Simulation summary

Crystal & System & Method & Remark & Result \\
\hline
clean (110) facet of W & reaction C4H10N* → C4H9N + H* at a full inhibitor layer of butylamine (bound by BuNH2 → C4H10N* + ½ H2; 6.1 per nm²), surface cell area 1.48 nm² & r²SCAN+rVV10 & - & C-H distance at the transition state (a bond that the reaction breaks) 1.58 Å; N-W distance at the transition state (a bond that the reaction breaks, shorter of two) 2.13 Å; N-W distance at the transition state (a bond that the reaction breaks, longer of two) 2.19 Å; lower bound on the transition state's imaginary frequency 1124 cm-1; zero-point correction to the activation barrier -0.18 eV \\
clean (111) facet of Cu & reaction Zr(NMe2)4 → C8H23N4Zr* + H* (by C-H scission; Zr(NMe2)4 = tetrakis(dimethylamido)zirconium), surface cell area 0.88 nm² & r²SCAN+rVV10 & crowded by its periodic images & C-H distance at the transition state (a bond that the reaction breaks) 1.68 Å; lower bound on the transition state's imaginary frequency 754 cm-1; zero-point correction to the transition-state energy (relative to the separated reactants) -0.14 eV \\
clean (0001) facet of Ru & reaction CoCp2 → C10H9Co* + H* (by C-H scission; CoCp2 = bis(cyclopentadienyl)cobalt), surface cell area 1.01 nm² & r²SCAN+rVV10 & - & C-H distance at the transition state (a bond that the reaction breaks) 1.45 Å; lower bound on the transition state's imaginary frequency 766 cm-1; zero-point correction to the transition-state energy (relative to the separated reactants) -0.16 eV \\
silicon (100) surface in the 2×1 reconstruction with one fluorine atom at each end of every dimer & etch step (*Si)CF3 + HF(g) → *SiF + CHF3(g) (HF breaking the last C-Si back bond; once the site has reacted with 2 F2; C in place of the reacting Si atom), cell area 1.18 nm² & r²SCAN+rVV10 & - & C-H distance at the transition state (a bond that the reaction forms) 1.43 Å; Si-F distance at the transition state (a bond that the reaction forms) 2.36 Å; H-F distance at the transition state (a bond that the reaction breaks) 1.13 Å; C-Si distance at the transition state (a bond that the reaction breaks) 2.58 Å; lower bound on the transition state's imaginary frequency 870 cm-1 \\
clean (110) facet of Mo & reaction Ta(NMe2)5 → TaC8H23N4* + C2H6N* + H* (in which further bonds part too; Ta(NMe2)5 = pentakis(dimethylamido)tantalum), surface cell area 1.12 nm² & r²SCAN+rVV10 & other bonds change too & C-H distance at the transition state (a bond that the reaction breaks) 1.51 Å; lower bound on the transition state's imaginary frequency 975 cm-1; zero-point correction to the transition-state energy (relative to the separated reactants) -0.30 eV \\